{"formula": "Cr₂InLuO₈", "sg": "P3̄m1, No. 164", "xc": "r2SCAN meta-GGA", "remark": "without LO-TO splitting", "highest zone-center phonon [cm⁻¹]": 1030}
{"formula": "CuAl", "sg": "Pm-3m", "case": "on the lattice of NiAl", "xc": "EAM (force field)", "remark": "without LO-TO splitting", "highest zone-center phonon [cm⁻¹]": 271}